Calculated properties

formula  functional  remark  activation barrier from the adsorbed reactant [eV]  energy of the transition state relative to the gas-phase reactant [eV]
SiH3CH2CHCH2(a) → SiH2CH2CHCH2(a) + H(a) on CoSi2(110)-Co/Si  RPBE//rev-vdW-DF2  it probably has a faster way to split; the saddle is mainly another motion than the bond's breaking  0.71  0.18